Simulation summary

## β-N₄Si₃ (space group P6₃/m), K_Si, q = -3, K displaced from the lattice site on relaxation, similar to a vacancy–interstitial complex
PBEsol results
remark: its small supercell probably lowers the symmetry
minimum potassium–nitrogen separation within the combined coordination environment of K and its starting site: 2.42 Å
distance r(K–N) to the 2nd nearest of the N atoms adjacent to K or to its site before relaxation: 2.54 Å
d(K–N) for the 3rd–4th closest N atoms among the neighbours of K and of its original site: 2.61 Å
K–N distance (5th nearest N among the neighbors of K and of its original site): 4.14 Å